Ti$_{2}$V (space group No. 164) was studied in r2SCAN+D4, where its magnetic moment per atom equals 0.00 μB/atom.